Calculated properties

HSE06 run on Na2SnP2 (Cmc21) finished: calculated band gap = 0.92 eV